DFT results

amorphous In-Ga-Zn-O (In:Ga:Zn = 4:2:3), In atom (bonded to 6 O; 3.82 Å from the defect) at an O vacancy holding one H (charge +1; as H on metal; the missing O was bonded to 1 In, 1 Ga and 1 Zn; nearest metals Ga at 2.0 Å, Zn at 2.0 Å, In at 2.2 Å, In at 3.2 Å and In at 3.3 Å)
functional: HSE06 on r2SCAN geometries
remark: such values missed their lab check, which had only other elements; a learned potential made the glass; includes a lasting rearrangement of the glass
nuclear quadrupole interaction constant C_Q(¹¹⁵In): 163 MHz

Mo_Si in MoSi2(112) (tetragonal phase, Si termination, depth 4.4 Å)
functional: BEEF-vdW on rescaled rev-vdW-DF2 geometries
remark: the same calculation in rev-vdW-DF2 missed its lab check on pure metals
Mo-for-Si substitution energy vs. solid molybdenum and silicon: 2.24 eV

aqueous-phase scission of the hafnium–oxygen bond in Hf(OH)3-OHf(OH)3 (a molecular model for HfO2) by the F⁻ ion, no further explicit waters, etchant at 1 mol/L, a path on which the metal first binds the new group
functional: PBE0-D3(BJ)/SMD//B3LYP-D4
remark: this method missed its lab check; the change with temperature is unreliable; the metal has fewer neighbors than in many solids, so may react far more easily than its film; the metal may hold too few waters; with so few waters the separated reactants lie too high, so the etchant seems too reactive; ωB97M-V's barriers on metals are below measured ones; forms with a further bridge, which can be much lower, were left out
common logarithm of the transition-state theory (TST) rate per bond per second in 1 molar etchant at 80 °C: -2.2

H/GaN(000-1), neutral Mg atom on Ga's site, three-quarters of the surface atoms H-terminated, A = 1.05 nm² per cell
functional: r2SCAN+rVV10
remark: the polar slab has an unscreened field
Bader charge of the Mg atom (in the second atomic layer): 1.70 e
Bader charge of the Mg atom (in the fourth atomic layer): 1.70 e
Bader charge of the Mg atom (in the sixth atomic layer): 1.69 e

aminated m-HfO2(001) (3.8 μ-NH2 nm⁻², 3.8 μ-OH nm⁻²), reacted acetylacetone (enol) (split into C5H7O2 (on Hf) and H (on N)), at a coverage of 0.95/nm²
functional: r2SCAN on r2SCAN+rVV10 geometries
remark: the surface is metastable, as it has a lower form; other products may be lower
adsorbate-induced vacuum level shift relative to the adsorbate-free surface: -1.00 eV

single SnSe sheet adopting the SnS crystal structure, in a form with no polar shift, on the polar form's lattice
functional: DFT (r2SCAN)
remark: not checked against measurements
total energy with respect to the polar structure: 152.32 meV per 4-atom cell

clean (110) surface of molybdenum, surface Mo atom (bonded to H and 10 Mo, and to C of the adsorbate; level with the adsorbate-free surface's top heavy atom; one of 4 alike) beside intact adsorbed HfCp2Me2, at a coverage of 0.89/nm²
functional: r2SCAN+rVV10
remark: partly dissociated, with a bond stretched by over 18%; at best metastable, as a reacted form is lower
length of the Mo–H bond: 2.02 angstrom
shortest Mo-Mo bond distance: 2.66 angstrom
largest bond length d(Mo–Mo): 3.17 angstrom
length of the Mo-C bond to the adsorbed species: 2.45 angstrom

hydroxylated α-Al2O3(0001) slab carrying 15.3 bridging OH groups per square nanometer of surface, surface O atom (bonded to 2 Al, and to Si of the adsorbate; accepting an H bond from O; 0.2 Å above the adsorbate-free surface's top heavy atom) beside the adsorbed product of the step O-H* + SiPh(OMe)3 → O-SiPh(OMe)2* + MeOH, at a coverage of 0.73/nm²
functional: PBEsol ΔSCF on r2SCAN+rVV10 geometries
remark: its lab check passed, but had no case like this; the product may have lower forms
O 1s BE (vs. E_vac of the adsorbate-free surface, one-point calibration to experiment): 535.34 eV
EB(O 1s) − EB(substrate O 1s): 1.00 eV

the 180° domain wall on (010) in polar orthorhombic (Pca21) ZrO2, with the tetragonal pattern reversed and the polar layers shifted by half a cell, strained across the polar axis by 0% along a and +1.5% along b
functional: LDA on r2SCAN+rVV10 geometries
remark: not checked against measurements; the cell's two walls differ
DW energy: 298.7 mJ/m²
energy barrier for collective wall migration by one step (O remains in its cation tetrahedron): 297.4 mJ/m²

the gas-phase dissociation MnS2 → MnS + S
functional: ωB97M-V//ωB97X-D3(BJ)
remark: not checked against measurements; spin-contaminated
bond strength (BDE, 0 K): 3.02 eV

niobium indium carbide MAX phase (space group #194), r²SCAN geometry
functional: r2SCAN + Boltzmann transport with a constant relaxation time
remark: this method missed its lab check on Hall coefficients for a constant mean free path
low-field ordinary Hall constant at 295 K for a field applied along the a direction (positive if hole-like): -4.06 ×10⁻¹⁰ m³/C
low-field ordinary Hall coeff. (295 K, B ∥ c, n-type negative): -0.143 ×10⁻¹⁰ m³/C
ordinary RH at 295 K (low-field limit, directional average, negative if electron-like): -2.75 ×10⁻¹⁰ m³/C

indium nitride (InN) (space group #186), inversion domain boundary described by Holt's model, with (10-10) boundary plane,, translation state displaced in-plane from the ideal structure, recurring with a period of 31 Å
functional: DFT (r2SCAN)
remark: not checked against measurements; a shift away from the gap comes only from the repetition; the bands overlap
theoretical BGN: 0.131 eV
valence band edge shift with respect to the perfect crystal: 0.741 eV
ΔEc relative to the perfect crystal (positive = higher in energy): 0.610 eV

an extra Ti atom in amorphous NbN, relaxed from the largest voids, mean over sites
functional: PBEsol on r2SCAN geometries
remark: the same calculation in r2SCAN missed its lab check; a learned potential made the glass; some hops end in hardly any well; the glass settled further at some sites; single hops understate the barrier to diffusion
minimum migration energy for one hop: 1.48 eV
transition-state solution energy for the easiest hop, relative to bulk titanium: -0.25 eV

borosilicate glass with an atomic ratio B:Si = 4:15 (modeled as Si30B8O72), reaction B-O + H2O → B-OH + H-O of one molecule with one B-O bond, one representative 1.36 Å B–O bond in a 125° B–O–Si linkage, with 3 O ligands on the attacked B and 1 B and 1 Si on the leaving O
functional: r2SCAN on r2SCAN+rVV10 geometries
remark: not checked against measurements; the glass is a bond-switching model
energy of the pre-reaction complex relative to the gas-phase molecule and the bare glass: -0.27 eV

dehydrated a-SiO2 (strained, exposed Si sites, 1.4 free OH nm⁻²), Si atom (in H5Si2; bonded to 2 H and Si, and to O of the surface) of reacted Si2H6 (split into H5Si2 (on O) and H (on Si)), at a coverage of 0.69/nm²
functional: r2SCAN ΔSCF on r2SCAN+rVV10 geometries
remark: not checked against measurements; one small patch, and a learned potential made the glass; the surface is metastable, as it has a lower form; other products may be lower
ΔBE(Si 2p3/2) vs. Si bonded to 3 H and Si in Si2H6(g): 0.09 eV
initial-state contribution to the Si 2p3/2 core-level shift relative to Si bonded to 3 H and Si in gas-phase Si2H6: 0.79 eV
Si 2p3/2 BE shift due to final-state effects (ref. Si bound to 3 H and Si in Si2H6 vapour): -0.70 eV

polar orthorhombic (Pca21) HfO2 with Gd on 6.25% of the cation sites, Ce on 3.12% of the cation sites and compensating vacancies on 1.56% of the O sites, stress-free, one quasi-random Hf29Gd2CeO63 cell
functional: DFT (LDA)
average low-frequency dielectric constant at constant strain: 22.2
static k value along the long a-axis at fixed strain: 19.7
static dielectric tensor component ε22 at constant strain: 23.8
static dielectric constant along the polar c axis at fixed strain: 23.0

Na-for-Li substitution at a (11-20)-plane 180° domain wall in the R3c phase of LiNbO3, Y wall, defect charged 0, at (0.25, 0.25, 0.25) of the rhombohedral cell of the unpolarized parent, 82 Å² of wall for each defect
functional: r2SCAN on r2SCAN+rVV10 geometries
remark: not checked against measurements
binding energy of the defect to the domain wall, positive for attraction: 0.020 eV
absolute difference in defect energy between the two domains: 0.000 eV

B2 ruthenium aluminide (space group #221), tin-for-aluminum substitution
functional: DFT (r2SCAN)
remark: not checked against measurements
relaxation volume ΔV_rel: 6.6 Å^3
strain derivative of the formation energy under tensile biaxial strain in the (001) plane: -97 meV/%
strain coefficient of the formation energy for uniaxial stress along [100], tension positive: -33 meV/%

solid In(C7H14NOS)3 (C7H14NOS has SMILES CC(C)N(C(=O)[S-])C(C)C), P-1 molecular crystal with 2 formula units in the primitive unit cell
functional: PBE0-D4//rev-vdW-DF2
remark: the same calculation in rev-vdW-DF2 missed its lab check on differences between like compounds
electronic sublimation energy (no vibrational corrections): 165.2 kJ mol⁻¹
Δ_subH at 298 K: 161.8 kJ mol⁻¹
DFT-D4 dispersion term in the electronic sublimation energy: 182.2 kJ mol⁻¹

wurtzite AlN (space group P63mc), V on Al's site, neutral, 2 unpaired electrons
functional: DFT (r2SCAN)
off-center displacement of V: 0.07 angstrom

Al self-diffusion along the Σ3 (112)[1-10] symmetric tilt grain boundary in fcc Al
functional: RPBE
remark: the same calculation in r2SCAN missed its lab check
VFE of Al: 0.51 eV
aluminum self-interstitial formation energy: 0.75 eV

AlN:Yb (33.3 cat%), layered hexagonal structure with the layers fixed flat, no applied stress, one SQS realization with cell contents Al32Yb16N48
functional: HSE06 on r2SCAN+rVV10 geometries
remark: not checked against measurements
E − Ewz: 181.7 meV per formula unit

isolated neutral Y–Sn atom pair, head-on impact, CM-frame energies, lowest electronic state obtained
functional: scalar-relativistic Hartree-Fock
remark: not checked against measurements
closest-approach distance at 1 eV: 2.347 angstrom
closest-approach distance at 3 eV: 2.182 angstrom
closest-approach distance at 10 eV: 1.858 angstrom
closest-approach distance at 30 eV: 1.557 angstrom
closest-approach distance at 100 eV: 1.225 angstrom
closest-approach distance at 300 eV: 0.946 angstrom

bare Pt(111) slab, one impact of a neutral 6.8 eV Xe atom, incident axis tilted 30° from the surface normal, two top-layer Pt atoms 1.38 and 1.69 Å off axis, slab T = 0 K
functional: r2SCAN molecular dynamics
remark: one trajectory, not a mean
kinetic energy of the atoms remaining in or on the target in the last MD frame (419 fs): 1.54 eV
change in potential energy ΔU at the end of the trajectory, t = 419 fs: 1.44 eV
cumulative energy removed by heat-bath damping at the end of the run (t = 419 fs): 1.29 eV

C (space group Fd-3m), Be on C's site, net spin 1 μB at charge -1 and 0 μB at charge -2
functional: DFT (r2SCAN)
remark: such energies were too low in their lab check
vertical transition energy for radiative electron capture, initial charge state -1: 2.22 eV
E_opt (vertical), electron photoionization to the conduction band from charge -2: 2.72 eV
vertical photoluminescence energy for hole capture at charge -2: 1.64 eV
vertical photoionization energy for hole emission from charge state -1: 2.14 eV

ZrNi2Si2 (space group I4/mmm)
functional: hybrid DFT (HSE06)
remark: not checked against measurements
areal ballistic conductance for transport normal to the (001) plane: 0.909 ×10¹⁵ S/m²
areal ballistic conductance for transport normal to the (100) plane: 0.692 ×10¹⁵ S/m²
areal ballistic conductance for transport normal to the (110) plane: 0.666 ×10¹⁵ S/m²
areal ballistic conductance for transport normal to the (101) plane: 0.735 ×10¹⁵ S/m²
areal ballistic conductance for transport normal to the (111) plane: 0.677 ×10¹⁵ S/m²
⟨G/A⟩ in the ballistic limit, averaged over all plane normals: 0.767 ×10¹⁵ S/m²

non-crystalline In-Zn oxide of metal composition In:Zn = 1:3, O atom (bonded to 1 In and 3 Zn at 1.96 to 2.12 Å), pristine structure from quench run 1
functional: LAK on r2SCAN geometries
remark: such values missed their lab check; a learned potential made the glass
¹⁷O quadrupole coupling constant (C_Q): 1.06 MHz

beta-Ga2O3 (space group C2/m), interstitial B
functional: DFT (r2SCAN)
remark: this charge state isn't settled
Bader charge of the B atom in charge state +3: 2.40 e
Bader charge of the B atom in charge state +1: 1.38 e

amorphous In-Ga-Zn-O (In:Ga:Zn = 1:1:2), O atom (bonded to 2 In and 2 Zn; 2.50 Å from the defect) at interstitial H (charge -1; as H on metal; nearest metals Zn at 1.7 Å, In at 1.9 Å, Zn at 2.3 Å, Zn at 2.9 Å and Ga at 3.1 Å)
functional: DFT (r2SCAN)
remark: not checked against measurements; a learned potential made the glass; usually not the lowest form at this charge; includes a lasting rearrangement of the glass; without the cell's charged background, about 0.2 eV higher per unit of positive charge; with the core hole its sign may differ
O 1s binding energy shift in the initial-state approximation, relative to the O mean in the pristine film: -0.28 eV
ΔEB(O 1s, initial state) with respect to the same site in the defect-free cell: -0.30 eV

gas-phase dissociative electron attachment e⁻ + ZrCp2Cl → ZrCp2⁻ + Cl
functional: PBE0-D3(BJ)//ωB97X-D3(BJ)
remark: not checked against measurements
0 K thermochemical threshold energy: 4.72 eV

gaseous FeH2, name: iron dihydride
functional: ωB97X-D3(BJ)
center–ligand internuclear distance R(Fe–H): 1.656 angstrom
H–Fe–H angle: 180 °

the gas-phase dissociative electron attachment e⁻ + ZrMe2 → ZrMe + CH3⁻
functional: CCSD(T)//ωB97X-D3(BJ)
remark: not checked against measurements; a ground state's spin is unsure; spin-contaminated
0 K thermochemical threshold energy: 2.79 eV